Calculated properties

We ran r²SCAN+rVV10 on a parallel bilayer of WS2 sliding from AbA BcB to AbA CaC stacking (sites lettered from the bottom, anions in capitals) (remark: not checked against measurements) and found that its interlayer binding energy E_b is 21.54 meV/Å², its interlayer slip barrier is 13.79 meV per unit cell, its interlayer sliding barrier per unit area is 1.581 meV/Å², its ideal interlayer shear strength is 436 MPa, its 2D elastic stiffness constant C11 of the monolayer is 159.1 N/m and its 2D elastic stiffness constant C12 of the monolayer is 35.3 N/m. When a 4-layer stack of BN in Ab Bc Ca Bc stacking (sites lettered from the bottom, anions in capitals) is calculated with LDA (remark: not checked against measurements; the LDA lacks long-range dispersion), the interlayer binding energy E_b per interface is 10.29 meV/Å². We ran optB86b-vdW on an α-In2Se3 bilayer with outward-facing fourfold-coordinated sides along the AbBcA BaCcB → AbBcA CbAaC sliding path (biaxial strain of +1%, stacking sequence read from the bottom up, capital letters denote anions) (remark: not checked against measurements; sensitive to the choice of valence shells) and found that its interlayer binding energy E_b is 20.22 meV/Å² and its ideal interlayer shear strength is 378 MPa. When 4L-WSe2 in the AbA-BcB-CbC-BaB configuration (stacking written from the bottom layer up, anion sites capitalized) is calculated with LDA (remark: not checked against measurements; the LDA lacks long-range dispersion), the interlayer binding energy E_b per interface is 12.78 meV/Å².